TM run on Mg2AgO6I [R3], neutral antisite I on the Mg sublattice (site 1 of 2), 40-atom cell finished: total magnetic moment per cell = 1 Bohr magnetons, largest on-site spin moment = 0.186 Bohr magnetons
DFT-PBEsol run on CdNiC2O6 [R-3], Co dopant on a Ni site, 1 in 7 finished: total magnetic moment per cell = 15 Bohr magnetons, largest on-site spin moment = 2.562 Bohr magnetons
r²SCAN+D4 run on BaSrSiO4 [P21/m], neutral Sr vacancy defect, 28-atom cell finished: total magnetic moment per cell = 2 Bohr magnetons, largest on-site spin moment = 0.553 Bohr magnetons
mTASK run on wolframite-type MgMoO4 [P2/c], Si substituting for O (next to 1 Mg and 2 Mo), 1 in 16 finished: total magnetic moment per cell = 0.000 Bohr magnetons, largest on-site spin moment = 0.837 Bohr magnetons
PBEsol+SOC run on CaTlSbCl6 [P312], neutral Sb interstitial, 27-atom cell finished: total magnetic moment per cell = 0.990 Bohr magnetons, largest on-site spin moment = 0.303 Bohr magnetons, maximum absolute site-resolved orbital moment m_orb = 0.009 Bohr magnetons
r²SCAN+rVV10 run on B-type Sc2O3 [C2/m], Pd dopant on a Sc site (site 3 of 3), 1 in 12 finished: total magnetic moment per cell = 1 Bohr magnetons, largest on-site spin moment = 0.573 Bohr magnetons
DFT-PBEsol run on Na3NbSe4 [I-43m], neutral Se vacancy defect, 32-atom cell finished: total magnetic moment per cell = 2 Bohr magnetons, largest on-site spin moment = 0.893 Bohr magnetons
DFT-PBEsol run on CdIn2O4 [I41/amd], Tl dopant on a Cd site, 1 in 4 (remark: doubtful) finished: total magnetic moment per cell = 0.104 Bohr magnetons, largest on-site spin moment = 0.015 Bohr magnetons
SOGGA run on Ag2Cr3TaS8 [P2/m], neutral H interstitial, 28-atom cell (remark: not the ground state) finished: total magnetic moment per cell = 19 Bohr magnetons, largest on-site spin moment = 2.857 Bohr magnetons
DFT-r2SCAN run on GdO2 [C2/m], S dopant on an O site (4-fold site), 1 in 16 finished: total magnetic moment per cell = 56 Bohr magnetons, largest on-site spin moment = 6.938 Bohr magnetons
DFT-r2SCAN run on cubic BN, C dopant on a N site, 1 in 27 (remark: doubtful: the moment doesn't fit the electron count, so bands are partly filled on this k-mesh) finished: total magnetic moment per cell = 0.777 Bohr magnetons, largest on-site spin moment = 0.137 Bohr magnetons
HLE17 run on BaCF [C2/m], B dopant on a C site, 1 in 8 finished: total magnetic moment per cell = 0.998 Bohr magnetons, largest on-site spin moment = 0.517 Bohr magnetons
r²SCAN+D4 run on LiBiF4 [I41/a], O dopant on a F site, 1 in 16 finished: total magnetic moment per cell = 1 Bohr magnetons, largest on-site spin moment = 0.415 Bohr magnetons
DFT-PBEsol run on orthorhombic BeSiN2 [Pna21], neutral N vacancy defect (site 2 of 2), 32-atom cell finished: total magnetic moment per cell = 0.999 Bohr magnetons, largest on-site spin moment = 0.157 Bohr magnetons
DFT-r2SCAN run on double perovskite Sr2GdNbO6, Y dopant on a Sr site, 25% Y (remark: doubtful) finished: total magnetic moment per cell = 15 Bohr magnetons
AM05 run on Mn3Al9Si [P63/mmc], Ag substituting for Mn, 1 in 6 (remark: doubtful) finished: total magnetic moment per cell = 4.018 Bohr magnetons